Calculated properties

compound	space group	system	theory	remark	result
ordered Ba0.5Ca0.5Mg2Au3	I4/mmm, No. 139	-	r²SCAN	-	density of states within about 0.4 eV of the Fermi energy 0.396 states/eV per atom; mixing energy relative to CaMg2Au3 and BaMg2Au3 in the P4/mmm structure 30.67 meV atom⁻¹
Sr2Sb2Te	I4/mmm	(100) surface, 4.3 Å film	HSE	-	calculated band-gap energy 1.07 eV
K5AuCl4 (010)	C2/m, No. 12	slab thickness = 8.9 Å	HSE	-	IP 5.10 eV
K2YScTe4	P2/m, No. 10	neutral yttrium vacancy (VY), 32-atom supercell, referenced to the pure elements	MACE-MPA-0+D3(BJ) (machine-learned potential)	-	energy of formation 5.86 eV
ScIBr	P21/m	sheet, 1 layer	mBEEF	doubtful: the cells may differ in a second way, such as a distortion that only some of them made, so their differences needn't come from the stated change	density of states within about 0.2 eV of the Fermi energy 0.785 states/eV per atom
In2GaTe2Se	Imm2, No. 44	-	MS-PBEl	doubtful: it includes the strain energy of another functional's geometry	ΔEf -0.26 eV/atom
ZrSn4S7Se3	P3m1, No. 156	iodine on the selenium site (ISe) (site 1 of 3), 1 of 9 replaced	DD-r²SCANH	doubtful	calculated widest band gap in the vicinity of the Fermi level 0.928 eV; net spin magnetisation per cell 0.500 Bohr magnetons; maximum local spin moment 0.051 Bohr magnetons
CuBO2	I-42d, No. 122	indium on the boron site (InB), 1 of 10 replaced	r²SCAN	-	substitution energy E_sub 3.16 eV
strontium disilicide (SrSi2)	R-3m, No. 166	neutral silicon vacancy (VSi) (site 1 of 2), 24-atom supercell, Si-rich conditions	r²SCAN	-	energy of formation 2.40 eV
MgZn2S3 (100)	Cmc21, No. 36	slab thickness = 11.6 Å	r²SCAN	-	IP 6.76 eV
TiPt3Se8	P-3m1	neutral F interstitial, 36-atom cell, from the pure elements	r²SCAN+D3(BJ)	-	energy of formation -1.92 eV
Bi2Se2Te	-	S substituting for Se (3-fold site) in a sheet, 7.14% S	sX-LDA	doubtful	IP 6.00 eV
SrCaPb2Te4	P2/m	Bi substituting for Pb (site 1 of 2), 1 in 8	HSE	-	calculated widest band gap in the vicinity of the Fermi level 0.870 eV; calculated energy gap between occupied and unoccupied states 0.611 eV; net spin magnetisation per cell 1 Bohr magnetons; maximum local spin moment 0.474 Bohr magnetons
Nb7Pt	R-3m	Pd substituting for Pt, 1 in 4	r²SCAN+SOC	-	density of states within about 0.4 eV of the Fermi energy 0.799 states/eV per atom
CrCo5 (100)	C2/m, No. 12	slab thickness = 7.3 Å	r²SCAN	doubtful	E_surf 2.91 J m-2
In6PAs5	R3, No. 146	neutral oxygen interstitial (O_i), periodic cell with 24 atoms	r²SCANh	-	calculated widest band gap in the vicinity of the Fermi level 0.824 eV; calculated energy gap between occupied and unoccupied states 0.824 eV
Cs4HF2Br	Pmmm, No. 47	-	r²SCAN	doubtful	hole conductivity effective mass (directional harmonic mean) 1.444 m0
RhAl3	P42/mnm, No. 136	neutral aluminum vacancy (VAl) (8-fold site), 32-atom supercell, Rh-rich conditions	PET-OMAD-S (machine-learned potential)	-	energy of formation 0.78 eV
VAgAl2	P4/mmm	(110) surface, 3.9 Å film	GGA-PBEsol	-	electron work function 4.28 eV
AuCu6Sn5	P-6m2	neutral Sn interstitial, 36-atom cell, from the pure elements	PET-OMat-S (machine-learned potential)	-	energy of formation -0.10 eV
Ag5F4Br (100)	I4/m, No. 87	slab thickness = 7.8 Å	HSE	doubtful: the cells may differ in a second way, such as a distortion that only some of them made, so their differences needn't come from the stated change	calculated minimum direct energy gap 2.216 eV
SrYSe2F	P4/nmm, No. 129	-	GGA-PBEsol	-	mean atomic volume 23.5 A^3/atom
IrAl3	P42/mnm, No. 136	-	r²SCAN+D3(BJ)	-	density of states within about 0.4 eV of the Fermi energy 0.125 states/eV per atom
CuAsSe	Pnma	neutral Cu vacancy, 24-atom cell, from the pure elements	r²SCAN+SOC	-	energy of formation 0.31 eV